Simulation summary

Compound	Space group	System	Method	Remark	Isotropic ¹⁷O hyperfine constant A_iso [MHz]	¹⁷O anisotropic hfi parameter (A∥ − a)/2 [MHz]
monoclinic HfO2	#14	substitutional Rh impurity at the Hf site, charge -2, spin 1/2, about C1 symmetry, nucleus: O with 2 Hf at 1.98 Å and 1 Rh at 2.20 Å, 2.2 Å from the atom with the most spin	r2SCAN on HSE06 geometries	in a test radical the isotropic part was over 25% off the all-electron value	-66.0	-16.5